Task: estimate the DFT (PBE) result for the point defect O$_\text{C}$ (next to 6 Ta) in Al1 C1 Hf1 Ta1 (P$\bar{3}$m1) (1 in every 8 substituted).
Answer: density of states within about 0.4 eV of the Fermi level 0.358 states/eV per atom

Task: estimate the DFT (PBEsol) result for the point defect C$_\text{N}$ (site 3 of 3) in ordered Hf$_{0.125}$Zr$_{0.875}$N (C2/m) (with 6.25% carbon).
Answer: density of states within about 0.4 eV of the Fermi level 0.311 states/eV per atom

Task: estimate the DFT (PBE) result for the point defect Al$_\text{Co}$ in A15 V$_3$Co (1 in every 8 substituted).
Answer: density of states within about 0.4 eV of the Fermi level 1.071 states/eV per atom

Task: estimate the vdW-DF result for the point defect B$_\text{i}^{0}$ in 6R-TaS$_2$ (R3m) (24-atom simulation cell).
Answer: density of states within about 0.4 eV of the Fermi level 0.421 states/eV per atom

Q: What does revPBE give for a neutral Pt vacancy in PtNiAl3 (Cm) (under -0.5% of biaxial strain in the (11-20) plane, 30-atom cell)?
A: The density of states within about 0.4 eV of the Fermi level is 0.275 states/eV per atom.

Q: What does PBE+D3(BJ) give for a neutral Sb-on-Te antisite (next to 3 In, 2 Sb and 1 Te) in InSbTe3 (P-1) (30-atom cell)?
A: The density of states within about 0.4 eV of the Fermi level is 0.354 states/eV per atom.

Task: estimate the DFT (PBEsol) result for a neutral Pt-on-W antisite in WPt2 (Immm) (27-atom cell).
Answer: density of states within about 0.4 eV of the Fermi level 0.602 states/eV per atom

Task: estimate the DFT (PBEsol) result for Hf2 I1 Mg1 N3 (P4/mmm).
Answer: density of states within about 0.4 eV of the Fermi level 0.187 states/eV per atom